Calculations on monoclinic MoReS₃Se (space group Pm) (+1% biaxial strain in the (001) plane) with PBE+D3(BJ) yield a theoretical band gap of 0.00 eV.